1. bare (100)-oriented silicon surface with asymmetric dimers in a primitive (2×2) pattern, surface Si atom (bonded to 3 Si, and to S of the adsorbate; 0.5 Å below the adsorbate-free surface's top heavy atom) beside intact adsorbed H2S, coverage 0.85 per nm²: r²SCAN ΔSCF on r²SCAN+rVV10 geometries (remark: its lab check passed, but had no case like this; at best metastable, as a reacted form is lower) binding energy Eb of the silicon 2p3/2 level with respect to the vacuum level of the surface without adsorbates (calibrated to one measured line) 104.94 eV, Si 2p3/2 core-level shift with respect to the substrate line 0.69 eV, Si 2p3/2 XPS shift due to initial-state effects, measured from the substrate's own peak 0.62 eV, screening component of the substrate-referenced silicon 2p3/2 binding-energy shift 0.07 eV
2. (111)-oriented CoSi2 with a bare surface ending in the atomic planes Si, Co, Si, surface Si atom (bonded to 3 Co and 2 Si, and to O of the adsorbate; 0.2 Å below the adsorbate-free surface's top heavy atom) beside intact adsorbed CF3COOH, coverage 0.91 per nm²: RPBE ΔSCF on r²SCAN+rVV10 geometries (remark: its lab check passed, but had no case like this; at best metastable, as a reacted form is lower) binding energy Eb of the silicon 2p3/2 level with respect to the Fermi energy after calibration to one experimental line 99.81 eV, Si 2p3/2 core-level shift with respect to the substrate line 0.32 eV
3. am-SiO2 with a surface OH concentration of 4.1 per nm², surface Si atom (bonded to H and 3 O; 3.5 Å below the adsorbate-free surface's top heavy atom) beside reacted SiH3(NiPr2) (split into C6H16NSi (on O) and H (on Si)), coverage 0.69 per nm²: r²SCAN ΔSCF on r²SCAN+rVV10 geometries (remark: its lab check passed, but had no case like this; one small patch, and a learned potential made the glass; the surface is metastable, as it has a lower form; other products may be lower) binding energy Eb of the silicon 2p3/2 level with respect to the vacuum level of the surface without adsorbates (calibrated to one measured line) 108.24 eV, Si 2p3/2 core-level shift with respect to the substrate line -0.62 eV, Si 2p3/2 XPS shift due to initial-state effects, measured from the substrate's own peak -0.59 eV, screening component of the substrate-referenced silicon 2p3/2 binding-energy shift -0.03 eV
4. clean NiSi(010) slab (Miller indices referred to the Pnma cell with b shortest), surface Si atom (bonded to 4 Ni and Si, and to P of the adsorbate; 0.1 Å above the adsorbate-free surface's top heavy atom; one of 2 alike) beside reacted PCl3 (split into Cl2P (on Ni and Si) and Cl (on Si)), coverage 0.89 per nm²: PBEsol ΔSCF on r²SCAN+rVV10 geometries (remark: its lab check passed, but had no case like this; the thin slab distorts; the surface is metastable, as it has a lower form; other products may be lower) binding energy Eb of the silicon 2p3/2 level with respect to the Fermi energy after calibration to one experimental line 99.67 eV, Si 2p3/2 core-level shift with respect to the substrate line -0.10 eV
5. β-Si3N4(0001) surface with 6.0 NH2 and 6.0 NH groups per nm², Si atom (in Cl2H2NSi; bonded to N and 2 Cl, and to N of the surface) of the adsorbed product of the step N-SiCl3* + NH3 → N-SiCl2(NH2)* + HCl (earlier: SiCl4 binds at N-H and loses Cl as HCl), coverage 0.67 per nm²: r²SCAN ΔSCF on r²SCAN+rVV10 geometries (remark: its lab check passed, but had no case like this; the product may have lower forms) binding energy Eb of the silicon 2p3/2 level with respect to the vacuum level of the surface without adsorbates (calibrated to one measured line) 106.44 eV, Si 2p3/2 core-level shift with respect to the substrate line 1.77 eV, Si 2p3/2 XPS shift due to initial-state effects, measured from the substrate's own peak 1.34 eV, screening component of the substrate-referenced silicon 2p3/2 binding-energy shift 0.43 eV